According to r²SCAN ΔSCF on r²SCAN+rVV10 geometries, a surface Ge atom (bonded to 3 Ge, and to Si of the adsorbate; level with the adsorbate-free surface's top heavy atom) beside the adsorbed product of the step Ge-H* + Si2Cl6 → Ge-Si(SiCl3)Cl2* + HCl (SiCl3 = trichlorosilyl) on Ge(100)-(2×1) with the dangling bond of every dimer atom saturated by one H (adsorbate coverage of 0.78 per nm²) (remark: its lab check passed, but had no case like this; a 3p hole stands in for the 3d one; the product may have lower forms) has a Ge 3d5/2 BE (vs. E_vac of the adsorbate-free surface, one-point calibration to experiment) of 33.73 eV, a ΔE_B(Ge 3d5/2) relative to the substrate line of 0.08 eV, a Ge 3d5/2 initial-state shift vs. the substrate line of 0.02 eV and a final-state contribution to the Ge 3d5/2 core-level shift relative to the substrate peak of 0.06 eV.